First-principles data

| Formula | System | Method | Remark | Result |
|---|---|---|---|---|
| reaction Cu(acac)2* → Cu(CH3C(O)CHC(CH2)O)(acac)* + H* on Al-terminated θ-CuAl2(001) precovered with 2.7 C2H5 per nm² | 1.83 nm² cell, acac: acetylacetonate | harmonic transition-state theory on rev-vdW-DF2 | this method missed its lab check on clean surfaces' barriers; the surface itself rearranges; a bond is so stretched that an adsorbate may be little more than its pieces; it may split as it lands; may be too fast, as any rise to the separated fragments isn't counted | decadic logarithm of the forward rate coefficient in s⁻¹ at 200 °C 5.1; decadic logarithm of the forward rate coefficient in s⁻¹ at 300 °C 6.5; decadic logarithm of the forward rate coefficient in s⁻¹ at 400 °C 7.4 |
| CH3NHCH(a) → CH3NHC(a) + H(a) on the Mo(110) facet | - | harmonic transition-state theory on RPBE//rev-vdW-DF2 | - | decadic logarithm of the forward rate coefficient in s⁻¹ at 200 °C 10.4; decadic logarithm of the forward rate coefficient in s⁻¹ at 300 °C 10.9; decadic logarithm of the forward rate coefficient in s⁻¹ at 400 °C 11.2; log10 of the site-normalized backward rate constant in s⁻¹ at unit coverages, 300 °C 5.2 |
| Nb(CH3O)* ⟶ Nb* + CH3O* dissociation on the Si-terminated (10-12) facet of NbSi2 | - | harmonic transition-state theory on RPBE//rev-vdW-DF2 | the surface itself rearranges; a much lower path may exist; an earlier saddle may be higher | decadic logarithm of the forward rate coefficient in s⁻¹ at 200 °C -4.0; decadic logarithm of the forward rate coefficient in s⁻¹ at 300 °C -1.3; decadic logarithm of the forward rate coefficient in s⁻¹ at 400 °C 0.6; log10 of the site-normalized backward rate constant in s⁻¹ at unit coverages, 300 °C 8.0 |
| CCN(a) → C2(a) + N(a) on the Ir(111) facet | - | harmonic transition-state theory on RPBE//rev-vdW-DF2 | - | decadic logarithm of the forward rate coefficient in s⁻¹ at 200 °C -17.0; decadic logarithm of the forward rate coefficient in s⁻¹ at 300 °C -11.9; decadic logarithm of the forward rate coefficient in s⁻¹ at 400 °C -8.3; log10 of the site-normalized backward rate constant in s⁻¹ at unit coverages, 300 °C -2.1 |
| dissociation of adsorbed CHCHCHC into adsorbed CCHCHC and H on the Al/Ni-terminated NiAl(110) surface | - | harmonic transition-state theory on r²SCAN+rVV10//rev-vdW-DF2 | the same calculation in rev-vdW-DF2 missed its lab check on barriers | decadic logarithm of the forward rate coefficient in s⁻¹ at 200 °C 6.5; decadic logarithm of the forward rate coefficient in s⁻¹ at 300 °C 7.7; decadic logarithm of the forward rate coefficient in s⁻¹ at 400 °C 8.6; log10 of the site-normalized backward rate constant in s⁻¹ at unit coverages, 300 °C 8.1 |
| reaction Ni(acac)* → Ni* + acac* on Ni(111) | acac: acetylacetonate | harmonic transition-state theory on r²SCAN+rVV10//rev-vdW-DF2 | the same calculation in rev-vdW-DF2 missed its lab check on barriers | decadic logarithm of the forward rate coefficient in s⁻¹ at 200 °C 4.8; decadic logarithm of the forward rate coefficient in s⁻¹ at 300 °C 6.0; decadic logarithm of the forward rate coefficient in s⁻¹ at 400 °C 6.8; log10 of the site-normalized backward rate constant in s⁻¹ at unit coverages, 300 °C 9.8 |
| elementary step Al(Me-AMD)I* → Al(Me-AMD)* + I* over the Al–Sc-terminated (111) surface of Al3Sc | Me-amd: N,N'-dimethylacetamidinate | harmonic transition-state theory on rev-vdW-DF2 | this method missed its lab check on barriers | decadic logarithm of the forward rate coefficient in s⁻¹ at 200 °C 10.6; decadic logarithm of the forward rate coefficient in s⁻¹ at 300 °C 10.8; decadic logarithm of the forward rate coefficient in s⁻¹ at 400 °C 11.0; log10 of the site-normalized backward rate constant in s⁻¹ at unit coverages, 300 °C 13.1 |
| TiBr3* → TiBr2* + Br* on the Al-terminated Al3Ti(110) surface | - | harmonic transition-state theory on RPBE//rev-vdW-DF2 | the program warned about an electronic state; no saddle was found on the path | decadic logarithm of the forward rate coefficient in s⁻¹ at 200 °C 11.2; decadic logarithm of the forward rate coefficient in s⁻¹ at 300 °C 11.6; decadic logarithm of the forward rate coefficient in s⁻¹ at 400 °C 12.0 |
| reaction ScI3* + H* → ScI2* + HI* on Sc/Si-terminated ScSi(010) (axes c < a < b) | - | harmonic transition-state theory on RPBE//rev-vdW-DF2 | close to its periodic image, so may depend on the cell's size; no saddle, and the path may rise further | log₁₀(k_1/s⁻¹), forward step, per site with θ = 1 for each adsorbed reactant, T = 200 °C -15.6; log₁₀(k_1/s⁻¹), forward step, per site with θ = 1 for each adsorbed reactant, T = 300 °C -10.5; log₁₀(k_1/s⁻¹), forward step, per site with θ = 1 for each adsorbed reactant, T = 400 °C -6.9; log10 of the site-normalized backward rate constant in s⁻¹ at unit coverages, 300 °C 12.3 |
| elementary step cyclo[C(CHC)CHCCHCHCH]* + O* -> cyclo[C(CHC)CCCHCHCH]* + OH* on the Ru(0001) surface | - | harmonic transition-state theory on rev-vdW-DF2 | this method missed its lab check on barriers; a much lower path may exist | log₁₀(k_1/s⁻¹), forward step, per site with θ = 1 for each adsorbed reactant, T = 200 °C -7.8; log₁₀(k_1/s⁻¹), forward step, per site with θ = 1 for each adsorbed reactant, T = 300 °C -3.9; log₁₀(k_1/s⁻¹), forward step, per site with θ = 1 for each adsorbed reactant, T = 400 °C -1.2; log10 of the site-normalized backward rate constant in s⁻¹ at unit coverages, 300 °C 3.3 |
| the reaction C2H2* → CHC* + H* on N/Ti-terminated TiN(100) | - | harmonic transition-state theory on optB88-vdW//rev-vdW-DF2 | the same calculation in rev-vdW-DF2 missed its lab check on barriers | decadic logarithm of the forward rate coefficient in s⁻¹ at 200 °C 4.8; decadic logarithm of the forward rate coefficient in s⁻¹ at 300 °C 6.5; decadic logarithm of the forward rate coefficient in s⁻¹ at 400 °C 7.7; log10 of the site-normalized backward rate constant in s⁻¹ at unit coverages, 300 °C 6.2; log₁₀ of the surface reaction probability per collision from the gas phase at 300 °C -4.8 |
| splitting of surface-bound SiH3Cl into surface-bound SiH2Cl and one hydrogen adatom on the silicon/titanium-terminated (131) face of C54 TiSi2 (a-axis shortest, c-axis longest) | - | harmonic transition-state theory on optB88-vdW//rev-vdW-DF2 | the same calculation in rev-vdW-DF2 missed its lab check on barriers; it probably has a faster way to split | decadic logarithm of the forward rate coefficient in s⁻¹ at 200 °C 13.0; decadic logarithm of the forward rate coefficient in s⁻¹ at 300 °C 13.0; decadic logarithm of the forward rate coefficient in s⁻¹ at 400 °C 13.0; log10 of the site-normalized backward rate constant in s⁻¹ at unit coverages, 300 °C 11.2; log₁₀ of the surface reaction probability per collision from the gas phase at 300 °C 0.0 |
| ring-opening reaction of cyclo[CCCH2CHCCCHCH2]* to adsorbed CCHCH2CCCH2CHC over Rh(211) | - | harmonic transition-state theory on r²SCAN+rVV10//rev-vdW-DF2 | the same calculation in rev-vdW-DF2 missed its lab check on barriers; the slab's lower magnetic state isn't used | decadic logarithm of the forward rate coefficient in s⁻¹ at 200 °C 4.1; decadic logarithm of the forward rate coefficient in s⁻¹ at 300 °C 5.7; decadic logarithm of the forward rate coefficient in s⁻¹ at 400 °C 6.9; log10 k_r (s⁻¹) for the reverse reaction at 300 °C 0.5 |
| CHC* → C2* + H* on the Si-terminated TaSi2(10-12) surface | - | harmonic transition-state theory on RPBE//rev-vdW-DF2 | - | decadic logarithm of the forward rate coefficient in s⁻¹ at 200 °C -4.0; decadic logarithm of the forward rate coefficient in s⁻¹ at 300 °C -1.0; decadic logarithm of the forward rate coefficient in s⁻¹ at 400 °C 1.2; log10 of the site-normalized backward rate constant in s⁻¹ at unit coverages, 300 °C 5.3 |
| the reaction MoOBr4* → MoOBr3* + Br* on Mo/N-terminated β-Mo2N(001) | - | harmonic transition-state theory on optB88-vdW//rev-vdW-DF2 | the same calculation in rev-vdW-DF2 missed its lab check on barriers | decadic logarithm of the forward rate coefficient in s⁻¹ at 200 °C 12.5; decadic logarithm of the forward rate coefficient in s⁻¹ at 300 °C 12.5; decadic logarithm of the forward rate coefficient in s⁻¹ at 400 °C 12.5; log10 of the site-normalized backward rate constant in s⁻¹ at unit coverages, 300 °C 2.1; log₁₀ of the surface reaction probability per collision from the gas phase at 300 °C 0.0 |
| reaction of adsorbed Al(N(CH3)2)3 with adsorbed IrF6 to give adsorbed Al(N(CH3)2)3F and IrF5 on the Al/Ir-terminated (110) surface of IrAl | - | harmonic transition-state theory on RPBE//rev-vdW-DF2 | the surface itself rearranges; only an estimate, as no saddle converged | log₁₀(k_1/s⁻¹), forward step, per site with θ = 1 for each adsorbed reactant, T = 200 °C 13.0; log₁₀(k_1/s⁻¹), forward step, per site with θ = 1 for each adsorbed reactant, T = 300 °C 12.9; log₁₀(k_1/s⁻¹), forward step, per site with θ = 1 for each adsorbed reactant, T = 400 °C 12.7 |